Computed values

ordered Si2.5Ge1.5C (space group R3m) by DFT (PBEsol) => unit-cell parameter a 3.553 angstrom, unit-cell edge length c 44.83 angstrom
ordered Mg0.75Cd0.25F2 (space group P2/m) by r2SCAN meta-GGA => unit-cell parameter a 4.710 angstrom, b-axis length 3.122 angstrom, unit-cell edge length c 9.656 angstrom, crystal density 3.945 g/cm3, average nearest-neighbour interatomic distance 1.993 angstrom, average distance from Cd to its 6 nearest neighbors 2.217 angstrom
cobalt tungsten phosphide CoWP (space group Pnma) by DFT (PBE) => unit-cell parameter a 5.786 angstrom, b-axis length 3.757 angstrom, unit-cell edge length c 6.741 angstrom, crystal density 12.41 g/cm3, average nearest-neighbour interatomic distance 2.250 angstrom, separation of the closest pair of atoms 2.185 angstrom
TaNbC2 (space group C2/m) by r2SCAN meta-GGA => unit-cell parameter a 10.49 angstrom, b-axis length 3.161 angstrom, unit-cell edge length c 5.482 angstrom, angle between the a and c axes of the conventional cell 100.1 deg
AlInPAs (space group R3m), Pb_Al, substitution level 1/7 by r2SCAN meta-GGA => unit-cell parameter a 4.145 angstrom, unit-cell edge length c 20.13 angstrom, ⟨dNN⟩ (dopant site, 4-fold coordination) 2.771 angstrom, relative change in volume per atom 3.029 %
intermetallic Ti2MoAl (space group Fm-3m) by DFT (PBEsol) => unit-cell parameter a 6.290 angstrom, crystal density 5.837 g/cm3, average nearest-neighbour interatomic distance 2.724 angstrom, separation of the closest pair of atoms 2.724 angstrom
ZnInAlS4 (space group I-4) by DFT-LDA => unit-cell parameter a 5.214 angstrom, unit-cell edge length c 10.82 angstrom
ordered W0.8Mo0.2N (space group P-6m2), O_N (site 1 of 3), substitution level 1/20 by r2SCAN meta-GGA => unit-cell parameter a 2.856 angstrom, unit-cell edge length c 14.64 angstrom, ⟨dNN⟩ (dopant site, 6-fold coordination) 2.310 angstrom, relative change in volume per atom 1.080 %
ordered Sn0.75Ge0.25O2 (space group Immm), As_O (site 3 of 3), substitution level 1/16 by DFT (PBEsol) => unit-cell parameter a 6.346 angstrom, b-axis length 6.741 angstrom, unit-cell edge length c 6.967 angstrom, ⟨dNN⟩ (dopant site, 3-fold coordination) 2.232 angstrom, relative change in volume per atom 8.406 %
intermetallic ZnAl6 (space group R-3m), Ga_Al (site 1 of 3), substitution level 1/24 by DFT (PBE) => unit-cell parameter a 2.876 angstrom, ⟨dNN⟩ (dopant site, 12-fold coordination) 2.852 angstrom, relative change in volume per atom 0.344 %
intermetallic IrCu3Al5 (space group Imm2) by DFT (PBEsol) => unit-cell parameter a 2.904 angstrom, b-axis length 12.98 angstrom, unit-cell edge length c 6.921 angstrom, crystal density 6.588 g/cm3, average nearest-neighbour interatomic distance 2.469 angstrom, separation of the closest pair of atoms 2.437 angstrom
intermetallic NbWAl10 (space group P312), Zr_Nb, substitution level 1/4 by DFT (PBE) => unit-cell parameter a 4.968 angstrom, unit-cell edge length c 9.013 angstrom, ⟨dNN⟩ (dopant site, 12-fold coordination) 2.891 angstrom, relative change in volume per atom 1.029 %
ZnMgSi2N4 (space group P21), C_N (site 4 of 4), 12.5% C-doped by DFT (PBE) => unit-cell parameter a 5.301 angstrom, b-axis length 5.142 angstrom, unit-cell edge length c 6.418 angstrom, ⟨dNN⟩ (dopant site, 2-fold coordination) 1.825 angstrom, relative change in volume per atom 2.171 %
Sn4VS5Se5 (space group Cm) by PBE+D3(BJ) => unit-cell parameter a 22.54 angstrom, b-axis length 3.684 angstrom, unit-cell edge length c 8.749 angstrom, angle between the a and c axes of the conventional cell 106.7 deg
AlGaPAs (space group P3m1), Si_Ga (next to 3 As and 1 P), substitution level 1/8 by r2SCAN meta-GGA => unit-cell parameter a 3.935 angstrom, unit-cell edge length c 12.83 angstrom, ⟨dNN⟩ (dopant site, 4-fold coordination) 2.355 angstrom, relative change in volume per atom -0.282 %
rhodium platinum oxide RhPtO4 (space group Cmmm) by DFT (PBEsol) => unit-cell parameter a 6.338 angstrom, b-axis length 6.379 angstrom, unit-cell edge length c 3.128 angstrom, crystal density 9.507 g/cm3, average nearest-neighbour interatomic distance 1.960 angstrom, separation of the closest pair of atoms 1.957 angstrom